Simulation summary

S3Se2Sn5 (Immm) was studied in DFT-PBEsol, where its wavenumber of the lowest-lying optical phonon at the Brillouin zone centre (negative if imaginary) equals -33.38 cm-1.

AgAlO2 (P63/mmc) (+6.75% shear strain between [0001] and [11-20]) was studied in GLLB-SC (remark: doubtful), where its directionally averaged hole effective mass (harmonic mean) equals 4.290 m₀.

Within hybrid DFT (HSE06), Al4Mo (I4/m) (remark: without LO-TO splitting) is found to have a highest phonon wavenumber at q = 0 (without LO–TO splitting) of 388 cm-1.

Within hybrid DFT (HSE06), Chevrel-phase Mo3Te4 (-1.6% biaxial strain in the (11-20) plane) is found to have a strain energy of 1.801 meV atom⁻¹ and a mean in-plane stress (negative in compression) of -0.859 GPa.

Within DFT (r2SCAN), HfN2Zr (C2/m) (-1% biaxial strain in the (001) plane) is found to have a density of states within about 0.4 eV of the Fermi energy of 0.299 states/eV per atom, a strain energy of 3.988 meV atom⁻¹ and a mean in-plane stress (negative in compression) of -5.272 GPa.

Within r2SCAN+rVV10, Sn3Se2Te (P-3m1) (on the lattice of Ge3Se2Te) is found to have a bulk modulus B of 94 GPa.

ZnAs2 (P-3m1) was studied in DFT-PBEsol, where its density of states within about 0.2 eV of the Fermi energy equals 0.347 states/eV per atom and its average band velocity magnitude at EF equals 9.423 10⁵ m/s.

Within DFT (r2SCAN), Al6NiTi (C2) (-2.4% uniaxial strain along [100]) is found to have a length of lattice vector a of 8.616 Å, a unit cell dimension b of 11.70 Å, a unit-cell edge length c of 7.671 Å, a mass per unit volume of 3.822 g/cm^3, a mean nearest-neighbour (NN) spacing of 2.652 Å and a min. Al–1NN distance of 2.618 Å.

Mo5Ta3 (Imm2) (at 2 GPa) was studied in EAM (force field), where its mean atomic volume equals 16.3 Å3/atom.

AgAl2AsSe2 (I-4m2) was studied in hybrid DFT (HSE06), where its calculated bandgap energy equals 1.89 eV.

Ge2SeTe (P4/mmm) (+0.5% uniaxial strain along [110]) was studied in r2SCAN+rVV10, where its length of lattice vector a equals 4.097 Å, its unit-cell edge length c equals 5.782 Å, its mass per unit volume equals 6.019 g/cm^3, its mean nearest-neighbour (NN) spacing equals 2.890 Å, its min. Te–1NN distance equals 2.890 Å and its distance from Te to its farthest first-shell neighbor equals 2.905 Å.

HfPd (P4/nmm) (-1.5% biaxial strain in the (110) plane) was studied in DFT (r2SCAN), where its density of states within about 0.2 eV of the Fermi energy equals 0.731 states/eV per atom, its average band velocity magnitude at EF equals 2.921 10⁵ m/s, its strain energy equals 7.605 meV atom⁻¹ and its mean in-plane stress (negative in compression) equals -4.564 GPa.

Within DFT-PBEsol, CoNi2InSb (P-6m2) (+0.75% uniaxial strain along [1-100]) is found to have a mean atomic volume of 15.1 Å3/atom.

Within HSE12, Cu2Al3 (P-3m1) (+2.4% uniaxial strain along [1-100], other dimensions held) is found to have a density of states within about 0.2 eV of the Fermi energy of 0.182 states/eV per atom.

copper(I) dicyanamide (CuC2N3) (Cmcm) (-1% uniaxial strain along [001]) was studied in HSE06+D3, where its effective mass of electrons equals 0.46 m₀.

As7B6In (R3) was studied in SOGGA (remark: without LO-TO splitting), where its highest phonon wavenumber at q = 0 (without LO–TO splitting) equals 666 cm-1.